wurtzite AlN (space group P63mc), Ga on Al's site next to interstitial N, charge +1, spin 1, about Cs symmetry, nucleus: Al with 4 N at 1.86 to 1.90 Å, 5.28 Å from the atom with the most spin, mean of 2 alike by PBEsol on HSE06 geometries (remark: the isotropic part lacks core polarization) → ²⁷Al isotropic hyperfine coupling constant 6.33 MHz, ²⁷Al anisotropic hyperfine constant b (A∥ = a + 2b) 0.58 MHz
α-Al2O3 (space group R-3c, rhombohedral), F_O-Y_Al pair, charge 0, spin 1/2, about C1 symmetry, nucleus: Al with 6 O at 1.85 to 1.98 Å, 5.41 Å from the atom with the most spin by PBEsol on HSE06 geometries (remark: this charge is never the stable one; the isotropic part lacks core polarization) → ²⁷Al isotropic hyperfine coupling constant 34.0 MHz, ²⁷Al anisotropic hyperfine constant b (A∥ = a + 2b) 1.16 MHz